DFT results

Formula, Space group, Case, Theory, Result, experiment
MgZr2Mo, P4/mmm, -, PBEsol, D(E) averaged from about 0.2 eV below to about 0.2 eV above EF 0.937 states/eV per atom; mean Fermi velocity ⟨vF⟩ 3.318 10⁵ m/s, -
FeIr2Co, Pmmn, -, PBEsol, longest Fe–X distance (X = first-shell neighbor) 2.655 Å, -
SnInBiTe4, -, two-dimensional structure, PBEsol, calculated minimum direct band gap 0.630 eV, -
zinc-blende InSb, F-43m, -, SCAN, calculated bandgap energy 0.0 eV, "band gap 0.17 eV (298 K, direct)"
Au5Sn4Bi, P3m1, -, r2SCAN+SOC, D(E) averaged from about 0.2 eV below to about 0.2 eV above EF 0.334 states/eV per atom, -
CoAg3, Pm-3m, -, AM05, D(E) averaged from about 0.2 eV below to about 0.2 eV above EF 1.576 states/eV per atom; Voigt–Reuss–Hill shear modulus 39.16 GPa; E_VRH 106.7 GPa; C11 153.6 GPa; C12 116.5 GPa; C44 64.25 GPa, -
MgPb2SeTe2, Immm, -, r²SCAN, ΔHf -0.7 eV per atom, -
Ir3In4, R-3m, -, PBEsol, atomic volume 18 Å³ per atom, -